{"compound": "zircon-type ScPO4", "space_group": "I41/amd", "system": "+1.6% uniaxial strain along [100]", "method": "r2SCAN", "remark": "doubtful", "effective mass of electrons [m₀]": 4.36}
{"compound": "SrMg₂As₂O₈", "space_group": "P3̄", "method": "MACE-MPA-0 (machine-learned potential)", "elastic tensor component C44 [GPa]": 18.84, "Voigt-Reuss-Hill Poisson ratio ν_VRH": 0.338, "longitudinal wave velocity of the polycrystalline aggregate [km s⁻¹]": 5.470, "transverse wave speed c_T in a polycrystalline solid [km s⁻¹]": 2.706, "Debye temperature (elastic) [K]": 356.6}
{"compound": "GdC₂", "space_group": "C2/m", "method": "HSE06", "remark": "without LO-TO splitting", "maximum zone-center phonon frequency (no LO-TO splitting) [cm⁻¹]": 1797}
{"compound": "Mg₃ZnHg₂S₄Se₂", "space_group": "P1", "method": "GW (G0W0@r2SCAN)", "theoretical min. direct gap [eV]": 2.797}
{"compound": "Ni₂CuIn₂", "space_group": "P3m1", "method": "HSE06", "atomic volume [Å³/atom]": 16.0}
{"compound": "GaBN₂", "space_group": "P4̄m2", "method": "r2SCAN", "harmonic mean of the directional hole effective masses [m₀]": 0.535, "G_VRH [GPa]": 182.8, "Hill-averaged Young's modulus [GPa]": 446.9, "elastic tensor component C11 [GPa]": 535.4, "elastic tensor component C12 [GPa]": 61.04}
{"compound": "BAl₃SbAs₃", "space_group": "P3m1", "method": "r2SCAN", "electronic DOS in a window of about ±0.2 eV centered on the Fermi energy [states/eV per atom]": 0.063, "G_VRH [GPa]": 38.81, "Hill-averaged Young's modulus [GPa]": 99.06, "elastic tensor component C11 [GPa]": 118.3, "elastic tensor component C12 [GPa]": 52.20, "elastic tensor component C13 [GPa]": 35.79}
{"compound": "CdPbAs₂", "space_group": "Ama2", "method": "r2SCAN+D3(BJ)", "electronic DOS in a window of about ±0.4 eV centered on the Fermi energy [states/eV per atom]": 0.164}
{"compound": "Mg₃Lu₄Al", "space_group": "P4/mmm", "method": "r2SCAN", "density [g cm⁻³]": 6.781, "mean distance to the closest neighbouring atom [Å]": 3.153, "lattice parameter a [Å]": 3.647, "lattice constant c [Å]": 14.73, "average Lu-site bond length (14 nearest neighbors) [Å]": 3.379}
{"compound": "SrLaCuS₃", "space_group": "Cmcm", "system": "-1.6% uniaxial deformation along [010]", "method": "r2SCAN", "E(ε) − E(0) [meV atom⁻¹]": 1.067, "uniaxial stress (tension positive) [GPa]": -0.820}
{"compound": "RuTiTaO₆", "space_group": "P4₂nm", "method": "PBEsol+DMFT", "long-time d-shell moment in the paramagnet (maximum over sites) [μ_B]": 0.910, "maximum short-time (τ = 0) d-shell moment [μ_B]": 1.407}
{"compound": "Mg₆Cd₂Zn₄Te₃Se₉", "space_group": "Pm", "method": "PET-OMat-S (machine-learned potential)", "remark": "without LO-TO splitting", "maximum zone-center phonon frequency (no LO-TO splitting) [cm⁻¹]": 310}